Within rev-vdW-DF2, the BOC(CH3)(CHC(CH3)(O)) surface species on Ir(100) (remark: this method missed its lab check) is found to have a formation energy with BH3(g), H2O(g), CH4(g) and H2(g) as reference species of 0.95 eV.

a substitutional H on an O site in amorphous indium hafnium oxide (In/Hf = 5/1) (mean over sites, Fermi level at the conduction band minimum, against ½O2 and ½H2) was studied in DD-PBE0 (remark: a learned potential made the glass; not checked against measurements; some of its traps are shallow in r2SCAN, and may ionise in a larger cell), where its energy required to form the defect in charge state -1 equals 4.13 eV.

a near-interface Si vacancy in Si3N4/Si(001) (Si region, 3.8 Å from interface no. 1, 4 Si in the site's first coordination shell, ε_F at the Si valence band top, atoms exchanged with elemental Si) was studied in HISS (remark: one site in one model; includes a wider rearrangement of the stack; not checked against measurements), where its formation energy of the +2 charge state equals 2.83 eV.

Within HISS, substitutional Cl on the O site in amorphous Ga-Zn-O (Ga:Zn = 2:1) (mean over sites, Fermi level at the conduction band minimum, against ½Cl2 and ½O2) (remark: a learned potential made the glass; not checked against measurements; some of its traps are shallow in r2SCAN, and may ionise in a larger cell) is found to have an energy required to form the defect in charge state -1 of 2.81 eV.

Within HISS, amorphous indium gallium oxide (In:Ga = 1:2 in atomic ratio) with interstitial chlorine (for E_F at the CB minimum and ½Cl2 as the reservoir, at the position where Cl settles at charge -1 as chloride, with bond distances of 2.62 Å to Ga and of 2.81 and 2.83 Å to In) (remark: a learned potential made the glass; not checked against measurements; one site in one model) is found to have an energy required to form the defect in charge state -1 of -1.11 eV.

Within RPBE//rev-vdW-DF2, Pt(PF3) on the (111) surface of platinum (remark: the same calculation in rev-vdW-DF2 missed its lab check) is found to have an energy of formation from Pt(s), HF(g), PH3(g) and H2(g) of -1.58 eV.

CHOH adsorbed on Ru(0001) precovered with 1.9 chd per nm² (1.59 nm² cell, chd: 1,3-cyclohexadiene) was studied in optB88-vdW//rev-vdW-DF2 (remark: the same calculation in rev-vdW-DF2 missed its lab check on clean surfaces; an adsorbed state may be short-lived), where its reaction energy to form it from the gases CH4, H2O and H2 equals 1.25 eV.

amorphous gallium zinc oxide (Ga:Zn = 5:1 in atomic ratio) with interstitial oxygen (at a site where it rests at charge 0 as a peroxide ion, with O bonded to Ga at 1.89 Å, and O bonded to Ga at 1.93 Å, Ga at 1.96 Å, Fermi level at the conduction band minimum, against ½O2) was studied in HSE (remark: a learned potential made the glass; not checked against measurements, and a related check on crystals missed; a single hole may be bound too weakly; one site in one model; a lower form of another sort isn't counted), where its energy required to form the defect in charge state -1 equals 0.10 eV.

interstitial H near the interface of SiO2 on relaxed Si0.25Ge0.75(001) (8.7 Å into the Si0.25Ge0.75 from interface 1, bonded to 1 Ge + 1 Si at charge +1, bonded to 1 Si at charge -1, Fermi level at the VBM of Si0.25Ge0.75, against H2 molecules) was studied in HSE (remark: one site in one model; not checked against measurements), where its formation energy of the 0 charge state equals 1.77 eV.

Si on Hf's site near the interface of Hf0.5Zr0.5O2/SiO2 on Si(001) (0.7 Å into the amorphous Hf0.5Zr0.5O2 from interface 2, the first interface of SiO2 with Hf0.5Zr0.5O2, at a site bonded to 6 O, Fermi level at the VBM of Si, against Si and hcp Hf) was studied in HISS (remark: one site in one model; not converged with the cell's size; a hybrid's energy for a metal is a doubtful reference; not checked against measurements), where its formation energy of the 0 charge state equals 2.50 eV.

an interstitial Ge defect in the near-interface region of a HfO2/SiO2/Si0.75Ge0.25(001) stack with the Si0.75Ge0.25 strained to match Si (1.4 Å into the amorphous SiO2 from interface 4, the lower (001) face of Si0.75Ge0.25 against SiO2, bonded to 3 O at charge +2, bonded to 1 H + 1 O + 2 Si at charge 0, Fermi level at the VBM of Si0.75Ge0.25, against Ge) was studied in r²SCAN (remark: one site in one model; its depth differs with its charge; not checked against measurements), where its formation energy of the +1 charge state equals 2.69 eV.

interstitial O near the interface of SiO2 on Si0.5Ge0.5(001) strained to Si (0.8 Å into the Si0.5Ge0.5 from interface 2, bonded to 2 Si at charge 0, bonded to 2 Si at charge -2, Fermi level at the VBM of Si0.5Ge0.5, against O2 molecules) was studied in r²SCAN (remark: one site in one model; the defect moves or rebonds away from this site; its depth differs with its charge; not checked against measurements), where its formation energy of the -1 charge state equals -1.64 eV and its formation energy of the -2 charge state equals -1.14 eV.

Within HSE, interstitial F near the interface of SiO2 on Si(001) (model 2) (1.3 Å into the Si from interface 1, bonded to 2 Si at charge +1, bonded to 1 Si at charge -1, Fermi level at the VBM of Si, against F2 molecules) (remark: one site in one model; includes a wider rearrangement of the stack; the defect moves or rebonds away from this site; not checked against measurements) is found to have a formation energy of the 0 charge state of -3.22 eV.

Within r2SCAN+rVV10//rev-vdW-DF2, cyclo[CCCCHCHCH] adsorbed on Si-terminated tetragonal WSi2(112) precovered with 14.5 Si per nm² (1.24 nm² cell) (remark: the same calculation in rev-vdW-DF2 missed its lab check on clean surfaces; the surface itself rearranges; the layer rearranges into a lower form than its reference; the search may have missed a lower arrangement of the layer) is found to have a formation energy relative to CH4(g) and H2(g) of 7.29 eV and an adsorption energy penalty vs. the clean surface (positive = weaker binding) of -0.27 eV.

Within HSE, N at the O site near the SiO2-on-Al0.25Ga0.75N polar-face interfaces (2.5 Å into the amorphous SiO2 from interface 2, the N face, (000-1), of Al0.25Ga0.75N against SiO2, at a site bonded to 2 Si, Fermi level at the VBM of Al0.25Ga0.75N, against N2 molecules and O2 molecules) (remark: one site in one model; includes a wider rearrangement of the stack; not converged with the cell's size; not checked against measurements) is found to have a formation energy of the +2 charge state of 2.74 eV.

Within r²SCAN, interstitial O in amorphous In-Ga oxide (In:Ga = 1:1) (mean over sites, Fermi level at the conduction band minimum, against ½O2) (remark: a learned potential made the glass; not checked against measurements, and a related check on crystals missed) is found to have an energy required to form the defect in charge state -2 of -0.78 eV.

a missing C atom near the SiO2/4H-SiC(1-100) interface (0.2 Å into the 4H-SiC from interface 1, at a site bonded to 1 O + 3 Si, Fermi level at the VBM of 4H-SiC, against graphite) was studied in HSE (remark: one site in one model; the defect moves or rebonds away from this site; its rebonding leaves an atom further out short of a bond; not checked against measurements), where its formation energy of the +1 charge state equals -3.51 eV, its formation energy of the 0 charge state equals -2.02 eV and its formation energy of the -1 charge state equals 1.79 eV.

SiH3 on the Ni/Si-terminated (111) surface of NiSi at an initial CO coverage of 8.6 nm⁻² (in-plane cell area 1.16 nm²) was studied in rev-vdW-DF2 (remark: this method missed its lab check on clean surfaces; the surface itself rearranges; the layer rearranges into a higher form than its reference, and a lower one may exist), where its formation energy relative to SiH4(g) and H2(g) equals -0.41 eV and its adsorption energy penalty vs. the clean surface (positive = weaker binding) equals 0.46 eV.

Within rev-vdW-DF2, AlH2(N(CH3)3) adsorbed on Al/Cu-terminated η2-CuAl(001) (axes b < c < a) (remark: this method missed its lab check) is found to have an energy of formation from Al(s), CH4(g), NH3(g) and H2(g) of 0.90 eV.

near-interface Hf_Ga in an a-HfO2/a-InGa3Zn2O8 stack (1.3 Å into the amorphous InGa3Zn2O8 from interface 1, at a site bonded to 5 O, Fermi level at the VBM of amorphous InGa3Zn2O8, against hcp Hf and α-Ga) was studied in HISS (remark: one site in one model; includes a wider rearrangement of the stack; not converged with the cell's size; a hybrid's energy for a metal is a doubtful reference; not checked against measurements), where its formation energy of the +1 charge state equals -8.52 eV.

Within r2SCAN+rVV10//rev-vdW-DF2, CHOH on Rh(111) with 1.9 preadsorbed MeCp ligands per nm² (in-plane cell area 1.57 nm²) (remark: the same calculation in rev-vdW-DF2 missed its lab check on clean surfaces; the slab's lower magnetic state isn't used) is found to have a reaction energy to form it from the gases CH4, H2O and H2 of 1.30 eV.

near-interface Ga_Al in an a-Al2O3/a-InGa3Zn2O8 stack (4.8 Å into the amorphous Al2O3 from interface 2, at a site bonded to 5 O, Fermi level at the VBM of amorphous InGa3Zn2O8, against α-Ga and fcc Al) was studied in r²SCAN (remark: one site in one model; not checked against measurements), where its formation energy of the 0 charge state equals 2.89 eV.

Within optB88-vdW//rev-vdW-DF2, SiH3SiH2 adsorbed on Cl-precovered (9.2 nm⁻²) Si-terminated TaSi2(10-12) (in-plane cell area 1.53 nm²) (remark: the same calculation in rev-vdW-DF2 missed its lab check on clean surfaces; the surface itself rearranges; the layer rearranges into a higher form than its reference, and a lower one may exist; the layer has a lower arrangement that the search missed; may include a further rebuilding of the surface; the layer is metastable) is found to have a formation energy relative to SiH4(g) and H2(g) of 0.59 eV.

interstitial H in the SiO2/Ge(001) interface region (1.0 Å into the amorphous SiO2 from interface 2, bonded to 1 O at charge +1, bonded to 1 O at charge -1, Fermi level at the VBM of Ge, against H2 molecules) was studied in HSE (remark: one site in one model; not checked against measurements), where its formation energy of the +1 charge state equals 0.23 eV.

Within HISS, a-La2O3/a-HfO2 interface with a nearby oxygen vacancy (in a-La2O3 5.7 Å from interface 1, at a site bound to 4 La, Fermi energy at the a-La2O3 valence-band edge, against the isolated O2 molecule) (remark: one site in one model; a nearby site is lower; a lower state of another sort isn't counted; not converged with the cell's size; not checked against measurements) is found to have a formation energy of the +1 charge state of 1.92 eV.

an O interstitial near the SiO2/GaN(1-100) interface (0.5 Å into the amorphous SiO2 from interface 1, bonded to 2 Si at charge 0, bonded to 2 Si at charge -2, Fermi level at the VBM of GaN, against O2 molecules) was studied in HSE (remark: one site in one model; the defect moves or rebonds away from this site; not checked against measurements), where its formation energy of the 0 charge state equals -1.37 eV and its formation energy of the -1 charge state equals 1.99 eV.

Within HISS, an As vacancy near the interface of Al2O3 on an As-terminated GaAs(001) surface (6.5 Å into the GaAs from interface 1, the upper As-terminated (001) face of GaAs against Al2O3, at a site bonded to 4 Ga, Fermi level at the VBM of GaAs, against grey As) (remark: one site in one model; not converged with the cell's size; not checked against measurements) is found to have a formation energy of the -1 charge state of 5.07 eV.

Within HSE, interstitial H in the HfO2/Si(001) interface region (0.2 Å into the Si from interface 1, the upper (001) face of Si against HfO2, bonded to 1 O at charge +1, bonded to 2 Hf at charge -1, Fermi level at the VBM of Si, against H2 molecules) (remark: one site in one model; its rebonding leaves an atom further out short of a bond; not checked against measurements) is found to have a formation energy of the 0 charge state of 1.53 eV.

Within r²SCAN, Al on Hf's site near the interface of monoclinic HfO2(001) on amorphous SiO2 (0.6 Å into the monoclinic HfO2 from interface 2, at a site bonded to 7 O, Fermi level at the VBM of monoclinic HfO2, against fcc Al and hcp Hf) (remark: one site in one model; not checked against measurements) is found to have a formation energy of the 0 charge state of 4.55 eV and a formation energy of the -1 charge state of 5.02 eV.

Within r²SCAN, extra H atom at an interstitial site near the amorphous Al2O3/amorphous Si3N4 interface (on the a-Si3N4 side, 2.3 Å from interface 2, bonds: 1 N at charge +1, 1 Al and 1 Si at charge -1, Fermi level at the valence band maximum of a-Si3N4, chemical potential from H2 molecules) (remark: one site in one model; not checked against measurements) is found to have a formation energy of the +1 charge state of -1.24 eV.

SiHI2 adsorbed on Ru/Si-terminated CsCl-type RuSi(110) precovered with 12.3 O per nm² (in-plane cell area 0.97 nm²) was studied in RPBE//rev-vdW-DF2 (remark: the same calculation in rev-vdW-DF2 missed its lab check on clean surfaces; the surface itself rearranges; the layer rearranges into a lower form than its reference; the search may have missed a lower arrangement of the layer; may include a further rebuilding of the surface), where its reaction energy to form it from the gases HI, SiH4 and H2 equals -0.33 eV and its adsorption energy penalty vs. the clean surface (positive = weaker binding) equals 1.82 eV.

Within r²SCAN, extra Zn atom at an interstitial site near the amorphous Al2O3/amorphous InGaZn4O7 interface (0.7 Å into the amorphous Al2O3 from interface 1, bonded to 4 O at charge +2, Fermi level at the VBM of amorphous InGaZn4O7, against hcp Zn) (remark: one site in one model; includes a wider rearrangement of the stack; not converged with the cell's size; not checked against measurements) is found to have a formation energy of the +2 charge state of -3.51 eV.